Computed values

| formula | space group | theory | result |
|---|---|---|---|
| monoclinic TlZrF<sub>5</sub> | P2<sub>1</sub>/c | r²SCAN | nearest-neighbour Zr–F distance 2.01 angstrom; nearest-neighbour Tl–F distance 2.69 angstrom |
| monoclinic KLa(NH<sub>2</sub>)<sub>4</sub> | C2/c | r²SCAN | nearest-neighbour N–H distance 1.02 angstrom; nearest-neighbour La–N distance 2.49 angstrom; nearest-neighbour K–N distance 2.89 angstrom |
| TaPd6Sb | P4/mmm | r²SCAN | shortest Pd–Pd distance 2.74 angstrom; nearest-neighbour Ta–Pd distance 2.74 angstrom; nearest-neighbour Pd–Sb distance 2.81 angstrom |
| tetragonal Mn<sub>2</sub>Zn | I4/mmm | r²SCAN | shortest Mn–Mn distance 2.64 angstrom; nearest-neighbour Mn–Zn distance 2.65 angstrom |
| monoclinic Sc<sub>6</sub>ZnAl<sub>3</sub> | P2<sub>1</sub>/m | r²SCAN | nearest-neighbour Sc–Zn distance 2.76 angstrom; nearest-neighbour Sc–Al distance 2.86 angstrom |
| rhombohedral Cs<sub>3</sub>Y<sub>3</sub>ZrS<sub>8</sub> | R-3m | r2SCAN+rVV10 | nearest-neighbour Zr–S distance 2.61 angstrom; nearest-neighbour Y–S distance 2.73 angstrom; nearest-neighbour Cs–S distance 3.45 angstrom |
| monoclinic K<sub>2</sub>UTiSe<sub>4</sub> | P2/m | r2SCAN+rVV10 | nearest-neighbour Ti–Se distance 2.74 angstrom; nearest-neighbour U–Se distance 2.84 angstrom; nearest-neighbour K–Se distance 3.18 angstrom |
| triclinic CsMn(CO<sub>3</sub>)<sub>2</sub> | P-1 | r2SCAN+U | nearest-neighbour C–O distance 1.26 angstrom; nearest-neighbour Mn–O distance 1.94 angstrom; nearest-neighbour Cs–O distance 3.04 angstrom |
| Pd6Ga2Al | P42/mnm | r²SCAN | nearest-neighbour Pd–Al distance 2.50 angstrom; nearest-neighbour Pd–Ga distance 2.59 angstrom |
| tetragonal Tl<sub>2</sub>SnClF<sub>5</sub> | I4mm | r2SCAN+rVV10 | nearest-neighbour Sn–F distance 1.96 angstrom; nearest-neighbour Sn–Cl distance 2.40 angstrom; nearest-neighbour Tl–F distance 3.06 angstrom |
| tetragonal MnGaAlSe<sub>4</sub> | I-4 | r2SCAN+rVV10 | nearest-neighbour Al–Se distance 2.40 angstrom; nearest-neighbour Ga–Se distance 2.42 angstrom; nearest-neighbour Mn–Se distance 2.53 angstrom |
| trigonal EuMn<sub>2</sub>Sb<sub>2</sub> | P-3m1 | r2SCAN+rVV10 | nearest-neighbour Mn–Sb distance 2.71 angstrom; nearest-neighbour Eu–Sb distance 3.26 angstrom |